DFT results

Compound, Space group, Functional, Remark, Mixing enthalpy with respect to Pmmn LaSeCl and Pmmn LaTeCl [meV per atom]
La4TeSe3Cl4, Fmm2, DFT (r2SCAN), doubtful: it includes the strain energy of another functional's geometry, 10.82